DFT results

- CoIr<sub>3</sub> [C2/m], spin spiral, turn angle 120°: DFT (LDA) (remark: doubtful) ΔE with respect to the parallel-spin start 12.31 meV per Co atom
- PtCoIr<sub>2</sub> [P4mm], up-up-down-down magnetic structure: WC (remark: doubtful) ΔE with respect to the parallel-spin start 46.11 meV per Co atom